LDA gives the neutral O self-interstitial in YCu₇O₁₂ in Im3̄, No. 204 (40 atoms per supercell) a density of states within about 0.4 eV of the Fermi level of 0.400 states/eV per atom.

PBEsol gives Ba2AgIn2 in C2/m a density of states within about 0.2 eV of the Fermi level of 0.618 states/eV per atom, a shear modulus (Hill average) of 16.11 GPa, a Young's modulus (Hill average) of 41.54 GPa, a Poisson's ratio (Hill average) of 0.289, a longitudinal speed of sound in a polycrystal of 2.881 km/s and a transverse speed of sound in a polycrystal of 1.569 km/s.

HSE06 gives a vanadium dopant on a W site in WO₃ in Pbcm, No. 57 (1/8 substitution) (remark: doubtful) a net spin moment of the cell of 0.500 μB and a largest spin moment on one atom of 0.092 μB.

LDA predicts that the neutral Si vacancy (site 1 of 14) in GeSi₇ in P1, No. 1 (32-atom supercell, Si-rich conditions) (remark: doubtful: it includes the strain energy of another functional's geometry) has a formation energy of 3.48 eV.

r²SCAN gives Sr2Rh3Pt in R-3m a density of states within about 0.4 eV of the Fermi level of 0.827 states/eV per atom.

PET-OMat-S (machine-learned potential) predicts that a neutral In-on-Al antisite (site 1 of 2) in Y2In3Al3N8 in P-4 (32-atom cell, from the pure elements) has a formation energy of 3.02 eV.

HSE06 predicts that the (101̄0) surface plane of Hf₆ZrTi₂ in P6/mmm, No. 191 (d_slab = 12.6 Å) (remark: doubtful: it includes the strain energy of another functional's geometry) has a surface energy of 2.20 J/m².

HSE06 gives PdCu₆Zn in P6̄m2, No. 187 a density of states within about 0.4 eV of the Fermi level of 0.244 states/eV per atom.

PBEsol gives ScInS2 in P63/mmc (remark: doubtful: the gap is so narrow that the bands may be inverted) a hole mass (harmonic mean over directions) of 0.257 m_e.

HSE06 predicts that the (100) surface of CrSnO4 in I-4m2 (5.7 Å film) (remark: doubtful: it includes the strain energy of another functional's geometry) has a surface energy of 0.85 J/m².

PBEsol predicts that the (110) surface plane of Ir₂Co₃ in I4/mmm, No. 139 (d_slab = 5.6 Å) has a work function of 5.20 eV.

MACE-MPA-0 (machine-learned potential) predicts that a neutral In vacancy (next to 3 As and 1 Sb) in In3AlAs3Sb in Pmm2 (32-atom cell, from the pure elements) has a formation energy of 1.64 eV.

PBEsol gives ZrPtAl in P6̄2c, No. 190 (remark: doubtful: the average over energy may be far from the value at the Fermi level itself, and can even change the other way) a density of states within about 0.4 eV of the Fermi level of 0.472 states/eV per atom.

WC gives the (112̄0) surface plane of BaAuSn in P6̄m2, No. 187 (d_slab = 4.9 Å) a work function of 3.06 eV.

HSE06 predicts that the (010) surface of GaAl2PSb2 in Cm (6.3 Å film) has a computed smallest direct gap of 0.973 eV.

PBEsol predicts that I substituting for Se in In2GaTe2Se in C2 (1 in 5) has a density of states within about 0.4 eV of the Fermi level of 0.407 states/eV per atom.